DFT results

Compound; Space group; System; Method; Remark; Work function [eV]; observed
Ti4Mo; P21/m; (010) surface, 8.7 Å film; HSE06; -; 4.22; -
MgLa2; P4/mmm; (110) surface, 5.3 Å film; HSEsol; -; 3.09; -
MgScHf (100) surface; P4/nmm; 9.5 Å film; r2SCAN; -; 3.36; -
Ti6TaIn5 (010) surface; Cmmm; 6.6 Å film; HSE06; -; 4.41; -
TiVMoPt (110) surface; F-43m; 8.7 Å film; PBEsol; -; 4.73; -
Ga-III (110) surface; I4/mmm; 14.0 Å film; PBEsol; -; 4.28; Ga (Cmce): work function 4.11 eV (photoelectric threshold)
CuZnBi; -; Sn substituting for Bi in a sheet, 1 in 8; r2SCAN+SOC; doubtful; 4.02; -
PdAu2Al6 (001) surface; Immm; 19.0 Å film; optB86b-vdW; -; 4.72; -
Hf5In (10-10) surface; P-62m; 4.7 Å film; PBEsol; -; 3.54; -
Sc3Rh2Al; P4/mmm; (110) surface, 6.8 Å film; HSE06; -; 4.00; -
Zr5Ru4Ni; P4/mmm; (110) surface, 9.1 Å film; r2SCAN; -; 4.18; -
TaRh6Pt5; Cmmm; (010) surface, 11.6 Å film; LDA; -; 5.30; -